Calculated properties

r2SCAN meta-GGA predicts that SrF2 (Fm-3m, cubic) (fluorite phase, (001)[100] shear deformation with the remaining strain components free to relax) (remark: past the first instability in r2SCAN) has a strain energy at 28% shear strain of 130.9 meV atom⁻¹, a strain energy at 31.5% shear strain of 164.7 meV atom⁻¹, a strain energy at 35% shear strain of 201.2 meV atom⁻¹, a strain energy at 38.5% shear strain of 239.4 meV atom⁻¹, a strain energy at 42% shear strain of 277.7 meV atom⁻¹ and a strain energy at 45.5% shear strain of 316.1 meV atom⁻¹. r2SCAN meta-GGA gives Pd (Fm-3m, cubic) (under [100] uniaxial tensile stress) (remark: a lower, probably false magnetic state was set aside; past the first instability in r2SCAN) an energy relative to the unstrained structure at 22.5% tensile strain of 194.0 meV atom⁻¹, an energy relative to the unstrained structure at 25% tensile strain of 238.5 meV atom⁻¹, an energy relative to the unstrained structure at 27.5% tensile strain of 284.9 meV atom⁻¹, an energy relative to the unstrained structure at 30% tensile strain of 332.9 meV atom⁻¹, an energy relative to the unstrained structure at 32.5% tensile strain of 381.7 meV atom⁻¹ and an energy relative to the unstrained structure at 35% tensile strain of 430.9 meV atom⁻¹. r2SCAN meta-GGA gives PtCoO2 (R-3m) (delafossite structure, in tension along [10-10], other stresses relaxed) an energy relative to the unstrained structure at 15% tensile strain of 178.2 meV atom⁻¹, an energy relative to the unstrained structure at 17.5% tensile strain of 231.9 meV atom⁻¹, an energy relative to the unstrained structure at 20% tensile strain of 287.8 meV atom⁻¹, an energy relative to the unstrained structure at 22.5% tensile strain of 343.8 meV atom⁻¹ and an energy relative to the unstrained structure at 25% tensile strain of 398.0 meV atom⁻¹. r2SCAN meta-GGA predicts that ZnTe (F-43m, cubic) (sheared along [11-2] on (111), cell otherwise free to relax) has a strain energy at 42% shear strain of 188.7 meV atom⁻¹, a strain energy at 45.5% shear strain of 212.6 meV atom⁻¹, a strain energy at 49% shear strain of 237.3 meV atom⁻¹, a strain energy at 52.5% shear strain of 262.6 meV atom⁻¹, a strain energy at 56% shear strain of 287.7 meV atom⁻¹ and a strain energy at 57.8% shear strain of 299.3 meV atom⁻¹. r2SCAN meta-GGA predicts that HfB2 (P6/mmm, hexagonal) (AlB2-type phase, stretched in the [0001] direction under uniaxial stress conditions) has an energy relative to the unstrained structure at 15% tensile strain of 230.1 meV atom⁻¹, an energy relative to the unstrained structure at 17.5% tensile strain of 299.4 meV atom⁻¹, an energy relative to the unstrained structure at 20% tensile strain of 373.7 meV atom⁻¹, an energy relative to the unstrained structure at 22.5% tensile strain of 451.9 meV atom⁻¹, an energy relative to the unstrained structure at 25% tensile strain of 533.4 meV atom⁻¹ and an energy relative to the unstrained structure at 27.5% tensile strain of 617.2 meV atom⁻¹. r2SCAN meta-GGA gives InAs (F-43m, cubic) (sheared along [11-2] on (111), cell otherwise free to relax) a strain energy at 21% shear strain of 69.8 meV atom⁻¹, a strain energy at 24.5% shear strain of 90.8 meV atom⁻¹, a strain energy at 28% shear strain of 113.4 meV atom⁻¹, a strain energy at 31.5% shear strain of 137.1 meV atom⁻¹, a strain energy at 35% shear strain of 161.6 meV atom⁻¹ and a strain energy at 38.5% shear strain of 186.5 meV atom⁻¹. r2SCAN meta-GGA gives SiC (P63mc, hexagonal) (B4 structure, tensile axis ∥ [10-10], uniaxial stress state) an energy relative to the unstrained structure at 15% tensile strain of 298.3 meV atom⁻¹, an energy relative to the unstrained structure at 17.5% tensile strain of 384.7 meV atom⁻¹ and an energy relative to the unstrained structure at 20% tensile strain of 471.1 meV atom⁻¹.